Computed values

crystal & case & method & remark & result \\
\hline
amorphous SiO2/amorphous InGaZnO4 heterostructure & W on Ga's site with added H (charge +4; 6.8 Å into the amorphous InGaZnO4 from the interface; nearest its centre are O at 1.1 Å, H at 1.6 Å and W at 1.6 Å) in a stack & PBEsol on HSE06 geometries & atoms' shifts narrowly missed their lab check; one small model of the interface; includes a wider rearrangement of the stack; an unsure alignment & defect-induced initial-state O 1s core-level shift for one atom 1.1 Å from the defect center 1.03 eV; defect-induced initial-state O 1s core-level shift for one atom 1.7 Å from the defect center 1.77 eV; defect-induced initial-state O 1s core-level shift for one atom 2.3 Å from the defect center 1.68 eV; defect-induced initial-state O 1s core-level shift for one atom 2.4 Å from the defect center 1.25 eV; defect-induced initial-state Ga 2p core-level shift for one atom 2.5 Å from the defect center 1.22 eV; defect-induced initial-state O 1s core-level shift for one atom 2.7 Å from the defect center 2.01 eV \\
model 3 of the SiO2/Si(001) interface & O dangling bond (backed by one Si) with Cl in place of the O (charge 0; 5.5 Å into the amorphous SiO2 from the interface; nearest its centre are Cl at 0.0 Å, Si at 2.0 Å and O at 2.9 Å) in a stack & PBEsol on HSE06 geometries & atoms' shifts narrowly missed their lab check; one small model of the interface & defect-induced initial-state O 1s core-level shift for one atom 3.4 Å from the defect center -0.08 eV; defect-induced initial-state Si 2p core-level shift for one atom 3.6 Å from the defect center -0.19 eV; initial-state contribution to the defect-induced O 1s binding-energy shift ΔEB of an individual atom 3.7 Å from the defect center (algebraically lower of 2 distinct shifts at that distance) 0.04 eV; initial-state contribution to the defect-induced O 1s binding-energy shift ΔEB of an individual atom 3.7 Å from the defect center (algebraically higher of 2 distinct shifts at that distance) 0.12 eV; mean defect-induced chemical shift of the silicon 2p binding energy (initial state, 2 atoms, lower-valued of 2 environments at 3.8 Å from the defect centre) 0.10 eV; initial-state contribution to the defect-induced Si 2p binding-energy shift ΔEB of an individual atom 3.8 Å from the defect center (algebraically higher of 2 distinct shifts at that distance) 0.17 eV \\
HfO2/SiO2 on Si(110) & O vacancy (charge +2; 3.5 Å into the amorphous HfO2 from the SiO2/HfO2 interface nearest the channel's upper face; nearest its centre are O at 1.3 Å, Hf at 2.0 Å and Hf at 2.0 Å) in a stack & PBEsol on HSE06 geometries & atoms' shifts narrowly missed their lab check; one small model of the interface; includes a wider rearrangement of the stack; atoms move off their sites; the defect has rebonded away from its first site & defect-induced initial-state O 1s core-level shift for one atom 2.7 Å from the defect center 0.18 eV; defect-induced initial-state Hf 4f core-level shift for one atom 2.7 Å from the defect center 0.14 eV; initial-state contribution to the defect-induced O 1s binding-energy shift ΔEB of an individual atom 3.0 Å from the defect center (algebraically lower of 2 distinct shifts at that distance) 0.25 eV; initial-state contribution to the defect-induced O 1s binding-energy shift ΔEB of an individual atom 3.0 Å from the defect center (algebraically higher of 2 distinct shifts at that distance) 0.39 eV; defect-induced initial-state Hf 4f core-level shift for one atom 3.2 Å from the defect center 0.49 eV; defect-induced initial-state O 1s core-level shift for one atom 3.2 Å from the defect center 0.24 eV \\
amorphous Al2O3 on amorphous In3GaZn2O8 & O vacancy with added H (charge +3; 4.7 Å into the amorphous Al2O3 from the interface; nearest its centre are H at 0.0 Å, O at 1.0 Å and O at 2.1 Å) in a stack & PBEsol on HSE06 geometries & atoms' shifts narrowly missed their lab check; one small model of the interface; includes a wider rearrangement of the stack; atoms move off their sites; the passivant doesn't stay bonded at the defect & defect-induced initial-state O 1s core-level shift for one atom 1.0 Å from the defect center 2.16 eV; defect-induced initial-state O 1s core-level shift for one atom 2.1 Å from the defect center 1.17 eV; average initial-state Al 2p BE shift due to the defect for 2 atoms 2.4 Å from its center 0.64 eV; initial-state contribution to the defect-induced O 1s binding-energy shift ΔEB of an individual atom 2.6 Å from the defect center (algebraically lower of 2 distinct shifts at that distance) 0.26 eV; initial-state contribution to the defect-induced O 1s binding-energy shift ΔEB of an individual atom 2.6 Å from the defect center (algebraically higher of 2 distinct shifts at that distance) 2.01 eV; defect-induced initial-state Al 2p core-level shift for one atom 2.6 Å from the defect center 0.31 eV \\
layer of (001)-oriented m-HfO2 with an amorphous SiO2 underlayer & interstitial H (charge -1; 4.5 Å into the monoclinic HfO2 from the interface; nearest its centre are H at 0.0 Å, Hf at 2.0 Å and O at 2.1 Å) in a stack & PBEsol on HSE06 geometries & atoms' shifts narrowly missed their lab check; one small model of the interface & defect-induced initial-state O 1s core-level shift for one atom 2.5 Å from the defect center -0.10 eV; defect-induced initial-state O 1s core-level shift for one atom 2.7 Å from the defect center -0.17 eV; defect-induced initial-state O 1s core-level shift for one atom 3.0 Å from the defect center -0.16 eV; defect-induced initial-state Hf 4f core-level shift for one atom 3.0 Å from the defect center -0.19 eV; average initial-state Hf 4f BE shift due to the defect for 2 atoms 3.2 Å from its center -0.17 eV; defect-induced initial-state O 1s core-level shift for one atom 3.7 Å from the defect center -0.27 eV \\